GGA-PBE predicts that a Sn atom occupying a Sb lattice site in ullmannite-type PdSbS (P213, cubic) (1-in-8 replacement) has a substitution energy of -0.2 eV.

r²SCAN predicts that a two-dimensional structure of Bi3Sb2AsSe3Te6 has a ΔE_mix vs. isostructural 2D BiSbSeTe2 and 2D BiAsSeTe2 of 9.848 meV per atom.

GGA-PBEsol gives the (11-20) surface of Cd2SeTe (R3m) (4.5 Å film) a CBM depth below vacuum of 3.6 eV.

GGA-PBEsol predicts that the C49-TiSi2(001) surface (thickness t = 8.9 Å) has a work function φ of 4.5 eV. Experimentally, TiSi2 (Fddd) has a work function of 3.95 eV.

GGA-PBE predicts that the (100) surface of LaIrSi3 (I4mm) (8.5 Å film) has a calculated electronic band gap of 0.0 eV. When bulk LaIrSi3 (I4mm) is measured, the band gap is 0 eV (a metal, no gap).

PET-OMat-S (machine-learned potential) predicts that a neutral Sb antisite on the Mn site in C1b PtMnSb (vs. pure elements, 24 atoms/cell) has a formation enthalpy of 0.7 eV.

HSE predicts that a two-dimensional structure of Ga3Te2S has a calculated electronic band gap of 2.4 eV.

rev-vdW-DF2 predicts that Re2Sn2AsS7 (Cm, monoclinic) (middle dopant–dopant configuration) (remark: doubtful: it includes the strain energy of another functional's geometry) has a pairwise interaction energy ΔE_int (positive = repulsive) of 0.181 eV.

PET-OMAD-S (machine-learned potential) predicts that Ga4Te5S (P1, triclinic) has a volume of 29 A^3/atom.

PBE0@PBE gives a slab model of the (110) surface of ZnSe (t ≈ 8 Å, outermost Se atoms replaced with O) a CBM depth below vacuum of 4.3 eV.

GGA-PBE predicts that MoTi (Cmmm, orthorhombic) has a volume of 16 A^3/atom.

GGA-PBE gives the HfSi(11-20) surface (P63/mmc, hexagonal) (thickness t = 13.1 Å) a work function φ of 4.3 eV.

GGA-PBEsol gives Nb substituting for Ti in TiB (Pnma) (1 in 16) a substitution energy of 0.0 eV.

GGA-PBEsol gives a neutral N vacancy (site 2 of 2) in beta-Si3N4 (P63/m, hexagonal) (simulation box of 28 atoms) an average outward relaxation of the first-neighbor shell around the defect of -0.093 Å and a greatest distance moved by any host atom of 0.095 Å.

GGA-PBEsol predicts that a neutral Cd vacancy in wurtzite CdSe (P63mc) (36-atom cell) has an average outward relaxation of the first-neighbor shell around the defect of -0.214 Å and a greatest distance moved by any host atom of 0.242 Å.

HSE06@PBE gives a neutral Se vacancy (site 1 of 3) in As2Se3 (C2/m) (30-atom cell) a calculated widest band gap in the vicinity of the Fermi level of 1.022 eV and a calculated energy gap between occupied and unoccupied states of 1.022 eV. As measured, undoped As2Se3 (phase not stated) has an optical gap of 1.78 eV (single crystal, 298 K, photon energy where absorption coefficient is 100 cm-1).